Calculated properties

Within r2SCAN, Y4PdAg3 in P4/mmm is found to have a unscreened plasma energy of free electrons of 5.07 eV, a least unscreened plasma energy over polarisations of 4.93 eV, a lowest plasmon of 11.39 eV, a plasmonic quality −ε1/ε2 at 633 nm of 0.67, a sunlight absorbed by an opaque piece of 38 % and a daylight through a 10 nm film of 54 %.

Within r2SCAN, Ag8Ga6Sn in R-3 is found to have an electrons per atom (filled shells, Sn 5s) of 1.7, a band centre from the Fermi level (filled shells, Sn 5s) of -6.53 eV, an electrons per atom (filled shells, Sn 5p) of 2.4 and a band centre from the Fermi level (filled shells, Sn 5p) of -2.99 eV.

BaCu2H4 in Cc was studied in r2SCAN, where its hole mass (at 14° from the normal to the ab plane) equals 0.75 m_e, its hole mass (at 14° from a) equals 0.97 m_e and its hole mass (along b) equals 2.4 m_e.

Y5Bi4Se in I4/m was studied in r²SCAN+rVV10, where its shear modulus equals 39.6 GPa, its Young's modulus equals 98.4 GPa, its Poisson ratio equals 0.24, its density equals 7.61 g/cm³, its hydrostatic bulk modulus equals 64.2 GPa and its universal anisotropy index equals 1.1.

BaPt6B2 in P6/mmm was studied in r2SCAN, where its reflectance (450 nm) equals 49 %, its reflectance (550 nm) equals 46 %, its reflectance (633 nm) equals 44 % and its reflectance (650 nm) equals 45 %.

Sr8Mg in I4/mmm was studied in r2SCAN, where its plasma frequency equals 2.47 eV, its rms Fermi velocity equals 3.35 ×10⁵ m/s, its resistivity times mean free path equals 29.3 ×10⁻¹⁶ Ω m², its lowest plasma frequency equals 2.26 eV, its highest plasma frequency equals 2.84 eV and its resistivity times mean free path along best axis equals 23.2 ×10⁻¹⁶ Ω m².

Within r²SCAN+U, A-site-ordered perovskite SrCu3Ti4O12 is found to have a mean Bader charge (Sr) of 1.58 e, a mean Bader charge (Cu) of 1.23 e, a mean Bader charge (Ti) of 2.40 e and a mean Bader charge (O) of -1.24 e.

C14H18Cu2N2O14 in P-1 was studied in r²SCAN+rVV10, where its electrons per atom (filled shells, C 2p) equals 2.3, its band centre from the valence band top (filled shells, C 2p) equals -5.68 eV, its electrons per atom (filled shells, O 2p) equals 4.9 and its band centre from the valence band top (filled shells, O 2p) equals -4.25 eV.